Calculated properties

ωB97M-V//r2SCAN+rVV10 predicts that the reaction HfCpCl3 → Hf(C5H5)Cl2* + Cl* (with one of the surface's OH pulled off it and onto the Hf in the product's settled form; HfCpCl3 = trichloro(cyclopentadienyl)hafnium) on amorphous Al$_{2}$O$_{3}$ with 7.2 OH/nm² (slab cell with a surface area of 1.11 nm²) (remark: not checked against measurements; one patch of a glass that a learned potential made; other bonds change too; the slab has a lower form) has a reaction energy from the separated reactants to the adsorbed products, with the surface annealed of -1.53 eV.
r2SCAN+rVV10//rev-vdW-DF2 gives the elementary step CH$_{3}$O* + * → HCHO* + H* on Ir(211) (remark: not checked against measurements) a reaction energy with each species adsorbed separately of -0.56 eV.
optB88-vdW//r2SCAN+rVV10 predicts that the reaction [C6H6N]* + Ru(tmm)(CO)3 → [C6H6N]Ru(tmm)(CO)2* + CO (Ru(tmm)(CO)3 = tricarbonyl(trimethylenemethane)ruthenium) at a full inhibitor layer of aniline (bound by aniline → C6H6N* + H*; 1.4 per nm²), less one molecule per cell, on dried amorphous SiO2, with strained, exposed Si and 1.4 free OH per nm² (1.45 nm² cell) (remark: not checked against measurements; one patch of a glass that a learned potential made; the slab has a lower form) has a reaction energy to the adsorbed products, relative to the separated reactants of 1.10 eV.
r2SCAN+rVV10//rev-vdW-DF2 gives the reaction CN* → C* + N* on Co/Si-terminated CoSi(100) (remark: not checked against measurements; the surface itself rearranges; the energy of spin polarization is rev-vdW-DF2's; the slab's lower magnetic state isn't used) a reaction energy with each species adsorbed separately of 1.07 eV.
ωB97M-V//r2SCAN+rVV10 predicts that the reaction O-H* + O-GaMe2* → (O)2GaMe* + CH4 (later ligand exchange; following O-H* + GaMe3 → O-GaMe2* + CH4; the grafted Ga is bonded to one O and one OH of the surface) on hydroxylated (110) face of rutile SnO$_{2}$ with 4.7 terminal OH and 4.7 bridging OH per nm² (lateral cell area of 1.29 nm²) (remark: not checked against measurements; sensitive to the slab's thickness) has a reaction energy to infinitely separated products (best site among those sampled) of 0.38 eV.
r2SCAN+rVV10 predicts that the reaction Ru(EtCp)2 → C14H17Ru* + H* (by C-H scission; Ru(EtCp)2 = bis(ethylcyclopentadienyl)ruthenium) at a full inhibitor layer of acetylacetone (enol) (bound by Hacac → C5H7O2* + ½ H2; 2.7 per nm²) on bare Cu(111) (1.48 nm² cell) (remark: not checked against measurements; the inhibitors move aside, over an unknown barrier) has a reaction energy to the adsorbed products, relative to the separated reactants of 0.35 eV.
r2SCAN+rVV10 predicts that the reaction [C3H7O]* + Mo(CO)6 → [C3H7O]Mo(CO)5* + CO at a full inhibitor layer of isopropanol (bound by iPrOH → C3H7O* + ½ H2; 4.0 per nm²) on clean W(110) (slab cell with a surface area of 1.48 nm²) (remark: not checked against measurements) has a net reaction energy with reactants and products at infinite separation of 0.02 eV.
r2SCAN+rVV10//rev-vdW-DF2 gives the surface reaction IrCl(CO)* → Ir(CO)* + Cl* on the Si-terminated IrSi(011) surface (axes b < a < c) (remark: this method puts whole depositions too far uphill) a reaction energy with each species adsorbed separately of -0.38 eV.